According to DFT-r2SCAN, Ni3Cu (space group P4/mmm) has a highest phonon frequency of 303 cm-1, a mean phonon frequency of 205 cm-1, a Debye temperature of the mean phonon frequency of 393 K, a widest phonon gap of 0 cm-1, a zero point energy of 38.1 meV/atom and an isochoric specific heat at 298 K of 0.382 J/(g K).